DFT results

compound  system  functional  remark  unsigned energy difference of the defect between the two domains [eV]
Al-site vacancy defect within a 180° ferroelectric domain wall lying in the (21-30) plane of wurtzite AlN  an IDB* with a kink every 2½ cells, whose step moves those kinks, charge -3, one defect per 123 Å² of wall  HSE06 on r²SCAN+rVV10 geometries  not checked against measurements; uncorrected for its images' field, which can attract the wall  0.000
La on the Hf sublattice at the 180° domain boundary on (010) in polar orthorhombic HfO₂ (Pca2_1, No. 29)  with the tetragonal pattern kept and the polar layers in register, at -2% biaxial strain across the polar axis, charge -1, defect at (0, 0, 0) of the non-polar parent's cell, one defect per 52 Å² of wall  r²SCAN on r²SCAN+rVV10 geometries  not checked against measurements; uncorrected for its images' field, which can attract the wall  0.000
silicon replacing hafnium paired with a vacancy of oxygen at the 180-degree domain wall on (100) in polar orthorhombic (Pca21) HfO₂  with the tetragonal pattern reversed and the polar layers in register, charge 0, defect at (0, 0, 0) and (0.25, -0.25, 0.25) of the non-polar parent's cell, 3-fold O site, one defect per 51 Å² of wall  r²SCAN on r²SCAN+rVV10 geometries  not checked against measurements; the defect partly reverses its neighbours  0.027
N on the O sublattice at the 180° domain boundary on (010) in polar orthorhombic Hf₀.₅Zr₀.₅O₂ (Pca2_1, No. 29)  with the tetragonal pattern kept and the polar layers in register, cations ordered in planes that alternate along c, at -2% biaxial strain across the polar axis, charge -1, defect at (0.25, 0.75, 0.25) of the non-polar parent's cell, 3-fold O site, one defect per 53 Å² of wall  r²SCAN on r²SCAN+rVV10 geometries  not checked against measurements; uncorrected for its images' field, which can attract the wall  0.066